Calculated properties

Within scalar-relativistic MP2, the isolated neutral Ca–Ba diatomic system (state: lowest found, energy reference: free atoms) (remark: not checked against measurements; less sure, as one determinant describes the pair poorly) is found to have an interaction energy at a separation of 2.4 Å of 3.539 eV, an interaction energy at a separation of 2.6 Å of 2.633 eV, an interaction energy at a separation of 2.8 Å of 2.110 eV, an interaction energy at a separation of 3 Å of 1.668 eV and an interaction energy at a separation of 3.25 Å of 1.022 eV.